1. Y2Zr24O51 [Pmm2]: r2SCAN shifted to the HSE06 gap long-wavelength index of refraction 2.16, electronic dielectric constant 4.65, refractive index n (λ = 589 nm) 2.20, long-wavelength birefringence 0.092, optical anisotropy Δn (589 nm) 0.101, Abbe no. 38
2. Li1 O3 W1 [C2/m]: r2SCAN+U shifted to the HSE06 gap long-wavelength index of refraction 2.29, electronic dielectric constant 5.26, refractive index n (λ = 589 nm) 2.52, long-wavelength birefringence 0.583, optical anisotropy Δn (589 nm) 0.928, optical absorption edge at 1 μm⁻¹ (direct transitions only) 2.33 eV
3. Ag1 I4 K5 [I4/mmm]: r2SCAN+rVV10 shifted to the HSE06 gap long-wavelength index of refraction 1.88, electronic dielectric constant 3.54, refractive index n (λ = 589 nm) 2.11, long-wavelength birefringence 0.043, optical anisotropy Δn (589 nm) 0.212, optical absorption edge at 1 μm⁻¹ (direct transitions only) 2.39 eV
4. Cl2 Np1 O2 [Pnma]: r2SCAN shifted to the HSE06 gap long-wavelength index of refraction 2.01, electronic dielectric constant 4.06, refractive index n (λ = 589 nm) 2.13, long-wavelength birefringence 0.286, optical anisotropy Δn (589 nm) 0.428, optical absorption edge at 1 μm⁻¹ (direct transitions only) 2.73 eV
5. Br1 Cd1 O4 Re1 [C2/m]: r2SCAN shifted to the HSE06 gap long-wavelength index of refraction 1.86, electronic dielectric constant 3.45, refractive index n (λ = 589 nm) 1.91, long-wavelength birefringence 0.055, optical anisotropy Δn (589 nm) 0.061, Abbe no. 24
6. Fe(NH3)3F3 [P21/c]: r2SCAN+U+rVV10 shifted to the HSE06 gap long-wavelength index of refraction 1.54, electronic dielectric constant 2.37, refractive index n (λ = 589 nm) 1.56, long-wavelength birefringence 0.009, optical anisotropy Δn (589 nm) 0.008, Abbe no. 41
7. Li2 Pb3 Se6 U1 [C2/m]: r2SCAN+rVV10 shifted to the HSE06 gap long-wavelength index of refraction 2.87, electronic dielectric constant 8.24, refractive index n (λ = 589 nm) 3.10, long-wavelength birefringence 0.161, optical anisotropy Δn (589 nm) 0.154, optical absorption edge at 1 μm⁻¹ (direct transitions only) 1.97 eV
8. CsCuScF6 [Imma]: r2SCAN shifted to the HSE06 gap long-wavelength index of refraction 1.46, electronic dielectric constant 2.13, refractive index n (λ = 589 nm) 1.47, long-wavelength birefringence 0.057, optical anisotropy Δn (589 nm) 0.061, Abbe no. 78
9. RbPbPO4 [P21/m]: r2SCAN shifted to the HSE06 gap long-wavelength index of refraction 1.74, electronic dielectric constant 3.02, refractive index n (λ = 589 nm) 1.77, long-wavelength birefringence 0.041, optical anisotropy Δn (589 nm) 0.047, Abbe no. 35
10. Mg3 O11 Te4 [P-1]: r2SCAN shifted to the HSE06 gap long-wavelength index of refraction 1.99, electronic dielectric constant 3.97, refractive index n (λ = 589 nm) 2.05, long-wavelength birefringence 0.121, optical anisotropy Δn (589 nm) 0.142, Abbe no. 25
11. Al3AsTe3 [Cm]: r2SCAN+rVV10 shifted to the HSE06 gap long-wavelength index of refraction 2.79, electronic dielectric constant 7.77, refractive index n (λ = 589 nm) 3.07, long-wavelength birefringence 0.090, optical anisotropy Δn (589 nm) 0.151, optical absorption edge at 1 μm⁻¹ (direct transitions only) 2.32 eV
12. Ba2 P2 Se6 [P21/c]: r2SCAN+rVV10 shifted to the HSE06 gap long-wavelength index of refraction 2.43, electronic dielectric constant 5.91, refractive index n (λ = 589 nm) 2.58, long-wavelength birefringence 0.132, optical anisotropy Δn (589 nm) 0.150, Abbe no. 12